DFT results

Q: What does rev-vdW-DF2 give for the band of the symmetric Sn-H stretch of SnH3 bonded to Ge (one mode per cell) at the reacting site after the step SnH4(g) → SnH3* + H* (at the two atoms of one dimer (bare Ge and bare Ge)) on otherwise H-covered Si(001)-2×1 (2.4 nm² cell) (remark: not checked against measurements; the product may have lower forms)?
A: The IR intensity per cell with the field normal to the surface is 41 km/mol.